First-principles data

Compound  System  Theory  Minimum Ni–O interatomic distance in charge state -2 [Å]  Magnitude of the Ni displacement from its lattice site for defect charge -2 [Å]
zircon (ZrSiO4)  Ni dopant on a Si site  DD-RSH-CAM  1.85  0.11